| Crystal | Space group | Functional | Calculated band gap [eV] |
|---|---|---|---|
| Ca3MgO4 | Cmmm | DFT-HSE06 | 5.59 |